Crystal	Space group	Case	Theory	Remark	²⁹Si Fermi contact term [MHz]	²⁹Si anisotropic hyperfine parameter b (with A∥ = a + 2b) [MHz]
3C-SiC	F-43m, #216	Ag(Si) defect, 3C polytype, charge 0, spin 3/2, about Td symmetry, nucleus: Si with 4 C at 1.89 Å, 4.36 Å from the atom with the most spin, mean of 6 alike	r2SCAN on HSE06 geometries	the isotropic part lacks core polarization	0.63	-0.11
diamond cubic Si	Fd-3m, #227	Bi(Si)–S(Si) pair, charge 0, spin 1/2, about Cs symmetry, nucleus: Si with 4 Si at 2.35 to 2.37 Å, 3.73 Å from the atom with the most spin, mean of 2 alike	DFT-HSE06	probably depends on the cell's size; the isotropic part lacks core polarization	-19.2	-0.94